Simulation summary

According to SevenNet-0 (machine-learned potential), Hf₅NbN₆ (C2/m) (remark: without LO-TO splitting) has a highest zone-center phonon of 516 cm⁻¹. At the PET-OMat-S (machine-learned potential) level, Ru₂GeSi (P2₁) (remark: without LO-TO splitting) shows a highest zone-center phonon of 409 cm⁻¹. According to EAM (force field), Fe2Co3Al (P4/mmm) (remark: without LO-TO splitting) has a highest zone-center phonon of 321 cm⁻¹. At the SevenNet-0 (machine-learned potential) level, MgIn₂Sb (Cm) (remark: without LO-TO splitting) shows a highest zone-center phonon of 185 cm⁻¹.